Simulation summary

compound & space group & theory & result \\
\hline
intermetallic MgAg$_{3}$Au$_{2}$ & R32, no. 155 & r2SCAN & orbital-resolved DOS at E$_{F}$ for Ag 4d (eV⁻¹ per Ag atom) 0.037; orbital-resolved DOS at E$_{F}$ for Au 5d (eV⁻¹ per Au atom) 0.062 \\
AsBaFRu & P4/nmm, no. 129 & r2SCAN & orbital-resolved DOS at E$_{F}$ for Ba 5d (eV⁻¹ per Ba atom) 0.073; orbital-resolved DOS at E$_{F}$ for Ru 4d (eV⁻¹ per Ru atom) 0.44; orbital-resolved DOS at E$_{F}$ for As 4s (eV⁻¹ per As atom) 0.002; orbital-resolved DOS at E$_{F}$ for As 4p (eV⁻¹ per As atom) 0.12; orbital-resolved DOS at E$_{F}$ for F 2p (eV⁻¹ per F atom) 0.003 \\
iron nickel germanide (Fe$_{6}$NiGe$_{6}$) & Immm, no. 71 & r2SCAN & orbital-resolved DOS at E$_{F}$ for Fe 3d (eV⁻¹ per Fe atom) 0.58; orbital-resolved DOS at E$_{F}$ for Ni 3d (eV⁻¹ per Ni atom) 0.86; orbital-resolved DOS at E$_{F}$ for Ge 4s (eV⁻¹ per Ge atom) 0.021; orbital-resolved DOS at E$_{F}$ for Ge 4p (eV⁻¹ per Ge atom) 0.18 \\
scandium tantalum nitride (ScTaN$_{2}$) & P6$_{3}$/mmc, no. 194 & r2SCAN & orbital-resolved DOS at E$_{F}$ for Sc 3d (eV⁻¹ per Sc atom) 0.018; orbital-resolved DOS at E$_{F}$ for Ta 5d (eV⁻¹ per Ta atom) 0.002; orbital-resolved DOS at E$_{F}$ for N 2p (eV⁻¹ per N atom) 0.002 \\
U$_2$PN$_2$ & P-3m1, #164 & r2SCAN & orbital-resolved DOS at E$_{F}$ for U 6d (eV⁻¹ per U atom) 0.060; orbital-resolved DOS at E$_{F}$ for U 5f (eV⁻¹ per U atom) 1.25; orbital-resolved DOS at E$_{F}$ for P 3p (eV⁻¹ per P atom) 0.041; orbital-resolved DOS at E$_{F}$ for N 2p (eV⁻¹ per N atom) 0.012 \\
intermetallic Hf$_{8}$Ni$_{21}$ & P$\bar{1}$, no. 2 & r2SCAN & orbital-resolved DOS at E$_{F}$ for Hf 5d (eV⁻¹ per Hf atom) 0.59; orbital-resolved DOS at E$_{F}$ for Ni 3d (eV⁻¹ per Ni atom) 0.50 \\
intermetallic ScInSn$_{2}$ & P4/mmm, no. 123 & r2SCAN & orbital-resolved DOS at E$_{F}$ for Sc 3d (eV⁻¹ per Sc atom) 0.66; orbital-resolved DOS at E$_{F}$ for In 5s (eV⁻¹ per In atom) 0.10; orbital-resolved DOS at E$_{F}$ for In 5p (eV⁻¹ per In atom) 0.19; orbital-resolved DOS at E$_{F}$ for Sn 5s (eV⁻¹ per Sn atom) 0.072; orbital-resolved DOS at E$_{F}$ for Sn 5p (eV⁻¹ per Sn atom) 0.28 \\
intermetallic Ta$_{4}$CoNi & I422, no. 97 & r2SCAN & orbital-resolved DOS at E$_{F}$ for Ta 5d (eV⁻¹ per Ta atom) 0.93; orbital-resolved DOS at E$_{F}$ for Co 3d (eV⁻¹ per Co atom) 0.60; orbital-resolved DOS at E$_{F}$ for Ni 3d (eV⁻¹ per Ni atom) 0.35 \\